{"formula": "ordered Ge₀.₁₂₅Si₀.₈₇₅", "sg": "P-43m", "xc": "r2SCANh", "calculated bandgap energy [eV]": 1.01}
{"formula": "SrCaMgP₂", "sg": "Cmc2₁", "xc": "the study of doping limits (r2SCAN+rVV10, against HSE06's band edges)", "E_C − E_F at the n-type doping limit [eV]": -0.43, "p-type Fermi-level pinning energy above the valence-band maximum [eV]": 0.05}